Calculated properties

SiO2/Si(001), Si dangling bond (backed by three Si, a centre of the Pb family) near the interface, 0.9 Å into the Si from interface 1, total charge 0, reaction: Si• + H2 → Si-H + H / RPBE + transition-state theory with a kT/h prefactor (remark: one path at one site in one model; the released atom ends up bonded, not free; the same calculation in HSE06 missed its lab check) / log10(k_f/s⁻¹) with zero-point energy correction at 125 °C: 9.5 / log10(k_f/s⁻¹) with zero-point energy correction at 400 °C: 11.1
Ge DB backed by three O atoms near the Ge(001)/GeO2 interface, 3.7 Å into the amorphous GeO2 from interface 2, total charge 0, reaction: Ge-H + HCl → Ge-Cl + H2 / HSE06 + transition-state theory with a kT/h prefactor (remark: one path at one site in one model; the reactants have a lower arrangement; not checked against measurements) / log10(k_f/s⁻¹) with zero-point energy correction at 125 °C: -17.7 / log10(k_f/s⁻¹) with zero-point energy correction at 400 °C: -5.0